Calculated properties

| Compound | Symmetry | System | Theory | Remark | Principal ¹³C hyperfine coupling constant of smallest magnitude [MHz] | ¹³C hyperfine tensor eigenvalue with the second-largest absolute value [MHz] | A(¹³C) principal value (largest in magnitude) [MHz] | Core polarisation term of the ¹³C isotropic HFCC [MHz] |
|---|---|---|---|---|---|---|---|---|
| 4H-SiC | P63mc, no. 186 | P_C-H_i pair, 4H polytype, charge +1, spin 1/2, on the hexagonal site of C, about Cs symmetry, nucleus: C with 4 Si at 1.86 to 1.90 Å, 4.8 Å from the atom with the most spin | HSE06 | this charge is never the stable one | 10.9 | 11.0 | 19.0 | -2.48 |